DFT results

Q: What does r²SCAN give for neutral Ti on the Pt site (site 3 of 3) in Pt5 Ru1 Ti2 [Pbam, no. 55] (32-atom host supercell)?
A: The mean density of states in a window of roughly ±0.4 eV centred on EF is 0.501 states/eV per atom.

Q: What does PBEsol give for a neutral Cu vacancy in Ca2 Cu1 Pt3 [R-3m, no. 166] (24-atom host supercell)?
A: The mean density of states in a window of roughly ±0.4 eV centred on EF is 0.509 states/eV per atom.

Q: What does HISS give for neutral B at an interstitial site in Ga1 Mg1 Pt5 [P4/mmm, no. 123] (28-atom host supercell)?
A: The mean density of states in a window of roughly ±0.4 eV centred on EF is 0.439 states/eV per atom.

Q: What does r²SCAN give for a neutral In interstitial in Au9AgIn2 [P4/mmm] (24-atom cell)?
A: The mean density of states in a window of roughly ±0.4 eV centred on EF is 0.302 states/eV per atom.

Task: estimate the r²SCAN result for Sn on the Ga site (13-fold site) in Co2 Ga4 Ru1 Y1 [R-3m, no. 166] (1/16 substitution).
Answer: mean density of states in a window of roughly ±0.4 eV centred on EF 0.516 states/eV per atom

Task: estimate the r²SCAN result for V3W [Fm-3m].
Answer: mean density of states in a window of roughly ±0.4 eV centred on EF 1.330 states/eV per atom

Task: estimate the PBEsol result for Au3 In3 S3 Se2 Te1 [Cm, no. 8].
Answer: mean density of states in a window of roughly ±0.4 eV centred on EF 0.270 states/eV per atom, ω_max(Γ) of the simulation cell 226.5 cm-1 and alloy formation enthalpy from the R3m parent compounds AuInSTe and AuInSSe 2.737 meV atom⁻¹

Task: estimate the MS-B86bl result for Mn2 Ni5 Pt3 [P4/mmm, no. 123].
Answer: mean density of states in a window of roughly ±0.4 eV centred on EF 0.932 states/eV per atom, electron spin polarization in an energy window around EF -22.72 % and maximum spin magnetic moment on a single atom 3.578 μ_B

Q: What does LDA give for neutral Ga on the vanadium site in Cu1 Ga2 V1 [P4/mmm, no. 123] (32-atom host supercell)?
A: The mean density of states in a window of roughly ±0.4 eV centred on EF is 0.494 states/eV per atom.

Task: estimate the r²SCAN-L result for A15 Ti3Ir.
Answer: mean density of states in a window of roughly ±0.4 eV centred on EF 1.338 states/eV per atom

Q: What does PBEsol give for neutral Au on the Ga site (next to 4 Au and 6 Cu) in Au3 Cu7 Ga4 [P-1, no. 2] (28-atom host supercell)?
A: The mean density of states in a window of roughly ±0.4 eV centred on EF is 0.295 states/eV per atom.

Q: What does HISS give for neutral Ti on the Zr site (4-fold site) in N2 Ti1 Zr2 [C2/m, no. 12] (30-atom host supercell)?
A: The mean density of states in a window of roughly ±0.4 eV centred on EF is 0.288 states/eV per atom.

Task: estimate the HSE03 result for YPtNi [P31m].
Answer: mean density of states in a window of roughly ±0.4 eV centred on EF 0.424 states/eV per atom

Task: estimate the r²SCAN result for Sn1 Te2 Y3 [C2/c, no. 15].
Answer: mean density of states in a window of roughly ±0.4 eV centred on EF 0.315 states/eV per atom

Q: What does HSE06 give for Ge2 Pt4 Sr3 [C2/m, no. 12]?
A: The mean density of states in a window of roughly ±0.4 eV centred on EF is 0.340 states/eV per atom.

Task: estimate the optPBE-vdW result for Ba1 Ga1 Mg1 [P4/nmm, no. 129].
Answer: mean density of states in a window of roughly ±0.4 eV centred on EF 0.774 states/eV per atom